pristine W(110), C atom (in CH3; bonded to 3 H, and to 3 W of the surface; one of 2 alike) of reacted AlMe3 (split into CH3Al (on W) and 2 × CH3 (on W)), adsorbed at an areal density of 0.88/nm² by r²SCAN ΔSCF on r²SCAN+rVV10 geometries (remark: not checked against measurements; other products may be lower) -> chemical shift of the carbon 1s binding energy relative to carbon bound to 3 H and Al in vapour-phase trimethylaluminium, after adding the work function that the surface has before adsorption -0.18 eV, initial-state part of the C 1s shift (relative to C bonded to 3 H and Al in gaseous AlMe3, after adding the adsorbate-free surface's work function) 3.07 eV, final-state (screening) part of the C 1s shift (relative to C bonded to 3 H and Al in gaseous AlMe3, after adding the adsorbate-free surface's work function) -3.25 eV
dried amorphous SiO2, with strained, exposed Si and 1.4 free OH per nm², C atom (in C3H6O; bonded to 3 H and C; 0.2 Å above the adsorbate-free surface's top heavy atom) of reacted acetone (inserted into a surface Si-O bond), coverage 0.69 per nm² by HSE06 ΔSCF on r²SCAN+rVV10 geometries (remark: not checked against measurements; one small patch, and a learned potential made the glass; the surface is metastable, as it has a lower form; other products may be lower) -> core-level C 1s binding-energy shift (relative to C bonded to 3 H and C in gaseous acetone) -0.59 eV
pristine Ru(0001), C atom (bonded to 3 H and Si; one of 3 alike) of intact adsorbed SiMe3Cl, adsorbed at an areal density of 0.99/nm² by PBEsol ΔSCF on r²SCAN+rVV10 geometries (remark: not checked against measurements; at best metastable, as a reacted form is lower) -> work-function-corrected C 1s BE shift (adsorbate-free surface Φ added) relative to C bonded to 3 H and Si in gas-phase TMSCl -0.89 eV
pristine Mo(110), C atom (bonded to 3 H and C) of intact adsorbed acetylacetone (enol), adsorbed at an areal density of 0.89/nm² by RPBE ΔSCF on r²SCAN+rVV10 geometries (remark: not checked against measurements) -> core-level C 1s binding-energy shift (relative to C bonded to 3 H and C in gaseous Hacac, 1.50 Å from its heavy neighbour, after adding the adsorbate-free surface's work function) -1.35 eV
β-Si3N4 (0001) facet functionalized with NH2 at 6.0/nm² and NH at 6.0/nm², C atom (bonded to 3 H and C; one of 4 alike) of intact adsorbed Hf(OEt)4, adsorbed at an areal density of 0.67/nm² by PBEsol ΔSCF on r²SCAN+rVV10 geometries (remark: not checked against measurements) -> core-level C 1s binding-energy shift (relative to C bonded to 3 H and C in gaseous Hf(OEt)4) -1.17 eV
hydroxylated monoclinic HfO2(-111), with 2.3 terminal OH and 2.3 bridging OH per nm², C atom (bonded to 3 H and C; 1.9 Å above the adsorbate-free surface's top heavy atom) of intact adsorbed ZnEt2, coverage 0.76 per nm² by r²SCAN ΔSCF on r²SCAN+rVV10 geometries (remark: not checked against measurements) -> core-level C 1s binding-energy shift (relative to C bonded to 3 H and C in gaseous ZnEt2) -1.19 eV, initial-state part of the C 1s shift (relative to C bonded to 3 H and C in gaseous ZnEt2) -0.06 eV, final-state (screening) part of the C 1s shift (relative to C bonded to 3 H and C in gaseous ZnEt2) -1.13 eV
Ir(111) with a quarter monolayer of O adsorbed at fcc hollows in a (2×2) pattern, C atom (in C10H10Co2O4; bonded to H, C and Co, and to Ir of the surface) of reacted dicobalt hexacarbonyl tert-butylacetylene (split into C10H10Co2O4 (on Ir), CO (on Ir and O) and CO2 (with O from the slab, with no bond to the surface)), adsorbed at an areal density of 0.98/nm² by PBEsol ΔSCF on r²SCAN+rVV10 geometries (remark: not checked against measurements; other products may be lower) -> core-level C 1s binding-energy shift (relative to C bonded to H, C and 2 Co in gaseous CCTBA, after adding the adsorbate-free surface's work function) -1.36 eV
amorphous Al2O3 bearing 7.2 OH groups per square nanometer, C atom (bonded to 2 H and 2 C) of intact adsorbed Si(nPr)Cl3, adsorbed at an areal density of 0.90/nm² by PBEsol ΔSCF on r²SCAN+rVV10 geometries (remark: not checked against measurements; one small patch, and a learned potential made the glass; the surface is metastable, as it has a lower form; at best metastable, as a reacted form is lower; a bond of the surface opens) -> core-level C 1s binding-energy shift (relative to C bonded to 2 H and 2 C in gaseous Si(nPr)Cl3) -1.05 eV
pristine Co(0001), C atom (bonded to O and Mo, and to 2 Co of the surface) of intact adsorbed Mo(CO)6, adsorbed at an areal density of 1.19/nm² by r²SCAN ΔSCF on r²SCAN+rVV10 geometries (remark: not checked against measurements; at best metastable, as a reacted form is lower) -> C 1s core-level shift (work function of the adsorbate-free surface added) with respect to C bound to O and Mo in gaseous molybdenum hexacarbonyl -2.75 eV, initial-state part of the C 1s shift (relative to C bonded to O and Mo in gaseous hexacarbonylmolybdenum, after adding the adsorbate-free surface's work function) 0.32 eV, final-state (screening) part of the C 1s shift (relative to C bonded to O and Mo in gaseous hexacarbonylmolybdenum, after adding the adsorbate-free surface's work function) -3.07 eV
OH-terminated m-ZrO2(-111) (4.5 bridging OH nm⁻²), C atom (bonded to H and 2 O, and to O of the surface) of intact adsorbed HCOOH, adsorbed at an areal density of 0.75/nm² by r²SCAN ΔSCF on r²SCAN+rVV10 geometries (remark: not checked against measurements; at best metastable, as a reacted form is lower; a bond of the surface opens) -> ΔEb(C 1s) relative to the C site with bonds to H and 2 O in an isolated HCOOH molecule -2.05 eV, initial-state part of the C 1s shift (relative to C bonded to H and 2 O in gaseous HCOOH) 0.30 eV, final-state (screening) part of the C 1s shift (relative to C bonded to H and 2 O in gaseous HCOOH) -2.35 eV
Cl/Si(100)-(2×1) (1 ML, one Cl per dimer atom), C atom (bonded to 2 H, N and C) of intact adsorbed BuNH2, adsorbed at an areal density of 0.85/nm² by HSE06 ΔSCF on r²SCAN+rVV10 geometries (remark: not checked against measurements) -> core-level C 1s binding-energy shift (relative to C bonded to 2 H, N and C in gaseous BuNH2) 0.39 eV
clean RuAl(110) surface, C atom (in C2H5Ga; bonded to 3 H and C) of reacted GaEt3 (split into C2H5Ga (on Al and Ru) and 2 × C2H5 (on Ru)), adsorbed at an areal density of 1.00/nm² by RPBE ΔSCF on r²SCAN+rVV10 geometries (remark: not checked against measurements; other products may be lower; the hole is probably overscreened in this small cell; a charge-transfer final state, so the main line may lie higher) -> C 1s BE shift referenced to C with 3 H and one C as bonded neighbours in triethylgallium vapour, after addition of the adsorbate-free substrate's work function -0.61 eV
nitrogen-containing SiO2 on the ±(0001) surfaces of 4H-SiC, C atom (bonded to 4 Si at 1.74 to 1.85 Å; 2.2 Å from the defect's centre; 1.8 Å into the 4H-SiC from the interface at the Si face (0001) of 4H-SiC) at a C dangling bond (backed by three Si, a C adatom over a second-layer C) (charge 0; spin moment 1 μB; 0.4 Å into the amorphous SiO2 from the interface at the Si face (0001) of 4H-SiC) in a stack by r²SCAN ΔSCF on HSE06 geometries (remark: atoms' shifts narrowly missed their lab check; one small model of the interface; the mean of any spin-split line) -> C 1s binding energy minus its average over interior sites of the 4H-SiC without the defect -1.03 eV
pristine Si0.5Ge0.5(100) with buckled dimers in a p(2×2) arrangement, C atom (bonded to H, N and C; one of 2 alike) of intact adsorbed pyridine, adsorbed at an areal density of 0.82/nm² by HSE06 ΔSCF on r²SCAN+rVV10 geometries (remark: not checked against measurements; one random arrangement of the alloy; less sure, as electrons probably drifted into a level that the hole pulls down) -> core-level C 1s binding-energy shift (relative to C bonded to H, N and C in gaseous pyridine) -0.36 eV